An O atom (bonded to 1 In, 1 Ga and 1 Zn; 3.71 Å from the defect) at an O vacancy with one H 2.3 Å away (charge +1; as H on metal; the missing O was bonded to 1 In, 1 Ga and 1 Zn; the metals nearest to the vacant site are In at 2.1 Å, Zn at 2.4 Å, Ga at 3.3 Å, In at 3.5 Å and Zn at 3.7 Å) in low-density amorphous InGaZnO$_4$ (5.24 g/cm³) was studied in LAK on r2SCAN geometries (remark: such values missed their lab check; a learned potential made the glass; includes a lasting rearrangement of the glass), where its ¹⁷O quadrupole coupling C_Q (eQV_zz/h) equals 5.20 MHz.
Within r²SCAN, an O atom (bonded to 2 In and 1 Ga; 3.78 Å from the defect) at an O vacancy holding two H (charge +2; as one H on metal and a hydroxyl; the missing O was bonded to 2 In and 2 Ga; nearest metals Ga at 1.7 Å, In at 2.3 Å, In at 2.4 Å, Ga at 2.6 Å and In at 3.5 Å) in non-crystalline In–Ga–Zn oxide with [In]:[Ga]:[Zn] = 3:2:1 (remark: such values missed their lab check; a learned potential made the glass) is found to have a ¹⁷O quadrupole coupling C_Q (eQV_zz/h) of 5.61 MHz and a η (EFG) of 0.50.
An O atom (bonded to 4 Zn; 3.58 Å from the defect) at an O vacancy holding two H (charge 0; as two H on metals; the missing O was bonded to 2 Ga and 1 Zn; nearest metals Ga at 1.8 Å, Zn at 2.0 Å, Ga at 2.8 Å, Zn at 3.2 Å and Zn at 3.3 Å) in amorphous Ga-Zn mixed oxide with a molar Ga-to-Zn ratio of 1:5 was studied in LAK on r2SCAN geometries (remark: such values missed their lab check; a learned potential made the glass; includes a lasting rearrangement of the glass), where its ¹⁷O quadrupole coupling C_Q (eQV_zz/h) equals 2.10 MHz.
Within LAK on r2SCAN geometries, an O atom (bonded to 2 Ga and 1 Zn; 3.11 Å from the defect) at an O vacancy with one H 3.5 Å away (charge -1; as H on metal; the missing O was bonded to 1 In and 2 Ga; the metals nearest to the vacant site are In at 1.5 Å, Ga at 1.7 Å, In at 2.6 Å, Ga at 2.9 Å and Ga at 3.2 Å) in non-crystalline In–Ga–Zn oxide with [In]:[Ga]:[Zn] = 1:2:1 (remark: such values missed their lab check; a learned potential made the glass; metals trap two of the electrons, and in HSE06 such forms are almost never as stable as charge +1) is found to have a ¹⁷O quadrupole coupling C_Q (eQV_zz/h) of 3.74 MHz.
Within r²SCAN, an O atom (neighbours Zn at 2.05 Å (which has 4 O), In at 2.15 Å (5 O), In at 2.16 Å (6 O), In at 2.41 Å (6 O); 2.56 Å from the defect) at an O vacancy (charge +2; the missing O was bonded to 3 In and 2 Zn; nearest metals In at 2.3 Å, Zn at 2.5 Å, In at 2.5 Å, Zn at 2.5 Å and In at 2.6 Å) in non-crystalline In–Ga–Zn oxide with [In]:[Ga]:[Zn] = 4:1:1 (remark: such values missed their lab check; a learned potential made the glass; includes a lasting rearrangement of the glass; the sign means little, as η is near 1) is found to have a ¹⁷O quadrupole coupling C_Q (eQV_zz/h) of 2.25 MHz and a η (EFG) of 0.93.
Within r²SCAN, an O atom (bonded to 4 Zn; 2.98 Å from the defect) at an O vacancy with one H 2.4 Å away (charge -1; as H on metal; the missing O was bonded to 1 Ga and 3 Zn; the metals nearest to the vacant site are Zn at 1.6 Å, Ga at 1.8 Å, Zn at 2.0 Å, Zn at 2.5 Å and Zn at 3.5 Å) in amorphous Ga-Zn mixed oxide with a molar Ga-to-Zn ratio of 1:2 (remark: such values missed their lab check; a learned potential made the glass; metals trap two of the electrons, and in HSE06 such forms are almost never as stable as charge +1) is found to have a ¹⁷O quadrupole coupling C_Q (eQV_zz/h) of -1.53 MHz and a η (EFG) of 0.59.
Within LAK on r2SCAN geometries, an O atom (bonded to 1 In and 2 Ga; 3.33 Å from the defect) at interstitial H (charge +1; as a hydroxyl; nearest metals Zn at 2.5 Å, Ga at 2.6 Å, In at 2.6 Å, Ga at 2.8 Å and Ga at 2.8 Å) in non-crystalline In–Ga–Zn oxide with [In]:[Ga]:[Zn] = 1:4:1 (remark: such values missed their lab check; a learned potential made the glass; includes a lasting rearrangement of the glass) is found to have a ¹⁷O quadrupole coupling C_Q (eQV_zz/h) of 4.32 MHz.
Within LAK on r2SCAN geometries, an O atom (bonded to 4 Ga; 3.28 Å from the defect) at interstitial H (charge -1; as a hydroxyl; nearest metals Ga at 2.4 Å, Ga at 2.4 Å, Ga at 2.5 Å, In at 2.6 Å and Ga at 3.1 Å) in amorphous In-Ga mixed oxide with a molar In-to-Ga ratio of 1:2 (remark: such values missed their lab check; a learned potential made the glass; metals trap two of the electrons, and in HSE06 such forms are almost never as stable as charge +1; includes a lasting rearrangement of the glass) is found to have a ¹⁷O quadrupole coupling C_Q (eQV_zz/h) of -2.82 MHz.